Computed values

compound  symmetry  system  functional  remark  result
monoclinic HfO2  P21/c  Mg on Hf's site, net spin 1 μB at charge +1 and 0 μB at charge 0  DD-r²SCAN  the same atoms are lower as another defect; such values missed their lab check  effective phonon energy (charge +1, along the +1/0 configuration coordinate) 33 meV; relaxation energy (charge 0, from the geometry of charge +1) 1.57 eV; Huang Rhys factor (charge 0, from the geometry of charge +1) 37; effective phonon energy (charge 0, along the +1/0 configuration coordinate) 38 meV; emission width at 0 K (electron capture at charge +1) 0.62 eV
amorphous InGaZnO₄ with a low mass density of 4.75 g cm⁻³  -  Ga atom (neighbours O at 1.82, 1.84, 1.85 and 1.89 Å; nearest metal Zn at 2.71 Å; 4.13 Å from the defect) at an O vacancy (charge +1; the missing O was bonded to 2 In, 1 Ga and 1 Zn; nearest metals Ga at 1.9 Å, Zn at 2.4 Å, In at 2.7 Å, In at 2.8 Å and Zn at 3.4 Å)  LAK on r²SCAN geometries  not checked against measurements; a learned potential made the glass; the isotropic part lacks core polarization; this form is never the stable one in HSE06  isotropic ⁶⁹Ga hyperfine coupling 41.4 MHz; principal ⁶⁹Ga hyperfine value (smallest in size) 38.6 MHz; principal ⁶⁹Ga hyperfine value (middle in size) 39.1 MHz; principal ⁶⁹Ga hyperfine value (largest in size) 46.4 MHz
Si/Ir(211) adlayer system with atomic Si  -  supercell area of 1.09 nm²  rev-vdW-DF2  at best metastable in rev-vdW-DF2  mean formation energy per adsorbate (16.4 per nm², against SiH4(g) and H2(g)) -1.03 eV
wurtzite Al₀.₇₅Sc₀.₂₅N(0001) film sandwiched between Ta-terminated TaN(111) electrodes under short-circuit conditions  -  8 cation layers thick, ordered alloy with zigzag minority-cation chains, rocksalt TaN strained to match the film, abrupt interfaces, single domain, layers numbered from the interface the polarization points away from  r²SCAN+rVV10  not checked against measurements; an electrode reconstructed  density of states at the Fermi level in cation plane 7 0.0024 per eV per cation; density of states at the Fermi level in cation plane 8 0.019 per eV per cation
non-crystalline In-Ga oxide of metal composition In:Ga = 1:1  -  O atom (neighbours Ga at 1.81 Å (which has 4 O), Ga at 1.89 Å (5 O), In at 2.16 Å (6 O)), no defects, quench #3, broadening = 1 eV, energy calibrated to expt. ZnO peak  LAK with a full core hole on r²SCAN geometries  not checked against measurements; a learned potential made the glass  peak cross-section of the O K-edge absorption (1st of 2 peaks) 1.24 Mb; peak cross-section of the O K-edge absorption (2nd of 2 peaks) 0.78 Mb
monoclinic SrHg₂Sn₂  #12  r2SCAN-relaxed structure, b < c < a  LAK + Boltzmann transport with a constant mean free path  not checked against measurements  transverse orbital magnetoresistance Δρ/ρ (averaged over three axes, with field times mean free path at 100 T nm) 3.7 %; transverse orbital magnetoresistance Δρ/ρ (averaged over three axes, with field times mean free path at 1000 T nm) 99 %; longitudinal orbital magnetoresistance Δρ/ρ (averaged over three axes, with field times mean free path at 100 T nm) 1.8 %; longitudinal orbital magnetoresistance Δρ/ρ (averaged over three axes, with field times mean free path at 1000 T nm) 29 %
the reaction MoF* → Mo* + F* on Mo(110) precovered with 8.9 C per nm²  -  1.12 nm² cell  harmonic transition-state theory on r²SCAN+rVV10//rev-vdW-DF2  the same calculation in rev-vdW-DF2 missed its lab check on clean surfaces' barriers; the surface itself rearranges; the layer rearranges into a higher form than its reference, and a lower one may exist; the layer has a lower arrangement that the search missed; the barrier may be too high, as the path starts above the reactants' lowest state; may include a further rebuilding of the surface; the barrier may be too low, as DFT didn't follow the whole path  log10 of the forward rate constant in s⁻¹ (200 °C) 0.8; log10 of the forward rate constant in s⁻¹ (300 °C) 2.8; log10 of the forward rate constant in s⁻¹ (400 °C) 4.2
SiH2I adsorbed on Ni/Si-terminated NiSi(111) precovered with 2.6 Si per nm²  -  1.16 nm² cell  optB88-vdW//rev-vdW-DF2  the same calculation in rev-vdW-DF2 missed its lab check on clean surfaces  formation energy (against SiH4(g), HI(g) and H2(g)) -1.55 eV; change in adsorption energy from the clean surface (positive if weaker) 0.33 eV